Ba2CaRh (Immm, no. 71) by r2SCAN+rVV10 -> compression modulus 15 GPa
K6CoSe4 (P63mc, no. 186) by r2SCAN+rVV10 -> compression modulus 23 GPa
MgRhCuSn (F-43m) by r2SCAN -> compression modulus 129 GPa
CaRuCuGe2 (I-4m2, no. 119) by r2SCAN -> compression modulus 98 GPa
La2Ag3GaAl4 (P-4m2) by r2SCAN -> compression modulus 82 GPa
LaBS3 (P21/m) by r2SCAN -> compression modulus 45 GPa
MnVF4 (Cmmm) by r2SCAN+U -> compression modulus 99 GPa
SrPdPt2Ga4 (R-3m, no. 166) by r2SCAN -> compression modulus 85 GPa
Gd2CI (P63/mmc, no. 194) by r2SCAN -> compression modulus 67 GPa
C3H10BF4N (P21/m, no. 11) by r2SCAN+rVV10 -> compression modulus 17 GPa
Y6P3Se2S (C2/m, no. 12) by r2SCAN -> compression modulus 87 GPa
CoMo2S4 (C2/c, no. 15) by r2SCAN -> compression modulus 103 GPa
ScRh4Al3 (P4/mmm, no. 123) by r2SCAN -> compression modulus 196 GPa
DyPdTl (P-62m) by r2SCAN -> compression modulus 94 GPa
h-YFeO3 (P63/mmc, no. 194) by r2SCAN+U -> compression modulus 175 GPa
BaAsSe3 (P21/c, no. 14) by r2SCAN+rVV10 -> compression modulus 28 GPa
kyanite-type Al2GeO5 (P-1) by r2SCAN -> compression modulus 176 GPa
K2MgZn2Se4 (C2/m, no. 12) by r2SCAN+rVV10 -> compression modulus 34 GPa
Sb3Te2Se2 (C2/m, no. 12) by r2SCAN+rVV10 -> compression modulus 34 GPa
Cr2Ti7O17 (P-1, no. 2) by r2SCAN+U -> compression modulus 212 GPa
LiCrW2O8 (C2/c, no. 15) by r2SCAN+U -> compression modulus 131 GPa
C15 ZrZn2 (Fd-3m) by r2SCAN -> compression modulus 113 GPa
Fe11Ge5 (P4/mmm) by r2SCAN -> compression modulus 152 GPa
Hf4Co7Si6 (Im-3m) by r2SCAN -> compression modulus 200 GPa